First-principles data

| Compound | Space group | Case | Method | Remark | Result | experiment |
|---|---|---|---|---|---|---|
| MgHg2CdS4 (magnesium mercury cadmium sulfide) | I-42m | - | HSEsol | - | theoretical smallest direct gap 1.64 eV; theoretical Eg^SOC 1.63 eV; volumetric mass density 5.71 g/cm³; energy above the convex hull of competing phases 19 meV atom⁻¹ | - |
| Hg2BeTe3 (mercury beryllium telluride) | Cc | (101)-oriented surface | HSE06, as a correction to r2SCAN+rVV10 | - | IP_HSE06 5.33 eV; depth of the HSE06 conduction band edge below the vacuum level at the most stable surface 4.16 eV | - |
| Li4TaO5 (lithium tantalum oxide) | I4/m | - | DFT (r2SCAN) | with most of the surface rearranged | particle elongation (Gibbs–Wulff construction) 1.06; particle flatness (Wulff model) 1; area fraction of the dominant facet family in the Wulff shape 51 %; mean surface energy of the equilibrium morphology 0.48 J/m2; 5 nm particle formation energy -2.341 eV/atom; particle sphericity from the Wulff construction 0.89 | - |
| BaAl2Sb2O7 | R32 | - | r2SCAN+rVV10 | - | cell volume per atom 16.9 Å³ per atom | - |
| Ba2CdS3 (barium cadmium sulfide) | Pnma | neutral S-site vacancy | r2SCAN+rVV10 | - | ΔM_tot per vacancy 0.00 Bohr magnetons | - |
| CaMn2O4 (calcium manganese oxide) | Pbcm | - | r2SCAN+U | - | net magnetization 0.00 μB/atom | - |
| CuInSnSe4 | I-4 | - | hybrid DFT (HSE06) | - | theoretical band gap 1.31 eV | CuInSnSe4 (tetragonal): band gap 0.71 eV |
| Pb24O23Te | Amm2 | - | HSE06+D3 | - | theoretical band gap 1.93 eV | - |
| ThCu4Zn2 | I4/mmm | (211) surface | DFT (r2SCAN) | - | electron work function 3.91 eV | - |
| Rb3PSe4 | I-43m | - | G0W0 with spin-orbit coupling | - | theoretical band gap 3.70 eV | - |
| La-Al compound La2Al17 | R-3m | (01-11)-oriented surface | DFT (r2SCAN) | - | surface formation energy 0.91 J/m2 | - |
| InNbS2 (indium niobium sulfide) | P-6m2 | - | DFT (r2SCAN) | - | heat of formation -1.04 eV/atom | - |
| YSc2Si4 (yttrium scandium silicide) | Immm | - | DFT (r2SCAN) | - | cell volume per atom 18.4 Å³ per atom | - |
| fluorite-type CoSi2 | - | B interstitial defect | DFT (r2SCAN) | - | change in the cell's net magnetic moment due to a single boron interstitial 0.00 Bohr magnetons | - |
| CuInSnS4 (copper indium tin sulfide) | I-4 | - | DFT (r2SCAN) | - | bulk modulus 38 GPa | - |
| MgZn4S5 | I-4 | - | DFT (r2SCAN) | - | theoretical band gap 2.96 eV | - |